Computed values

* α-cristobalite SiO2(101) surface with 4.9 single silanol groups per nm², band of the O-H stretch of OH bonded to Hf and Si (one mode per cell) at the reacting site before the step Hf-O-H* + TiCl4 → Hf-O-TiCl3* + HCl (earlier: HfCl4 binds at O-H and loses Cl as HCl, then H2O replaces the grafted group's Cl with OH, releasing HCl (three times)), simulation cell of 1.6 nm²: r²SCAN+rVV10 (remark: such values missed their lab check in r2SCAN+rVV10) harmonic normal-mode frequency 3693 cm^-1, fundamental frequency in the Morse oscillator model 3501 cm^-1, harmonic freq. (deuterated, H → D) 2688 cm^-1
* hydroxylated α-Al2O3(0001) slab bearing 15.3 bridging OH per square nanometer of surface, band of the O-H stretch of weakly hydrogen-bonded OH bonded to two Al (one mode per cell) at the reacting site after the step O-SiMe3* + TiCl4 → O-TiCl3* + SiMe3Cl (earlier: SiMe3(NMe2) binds at O-H and loses NMe2 as HNMe2), simulation cell of 1.4 nm²: r²SCAN+rVV10 (remark: such values missed their lab check in r2SCAN+rVV10; the product may have lower forms) harmonic normal-mode frequency 3684 cm^-1, harmonic freq. (deuterated, H → D) 2681 cm^-1
* monoclinic HfO2 (space group P21/c), C on O's site next to La on Hf's site, charge 0, at a 4-fold site of O, C1 symmetry, local vibrational mode: the highest of 2, mainly a stretch of O-C: HSE06 at r²SCAN's lattice (remark: its lab check passed, but had no case like this) mode frequency (harmonic) 1078 cm^-1